DFT results

According to r2SCAN meta-GGA, C diffusion in bulk bcc Nb (remark: this method missed its lab check) has a migration barrier of the interstitial C of 1.39 eV.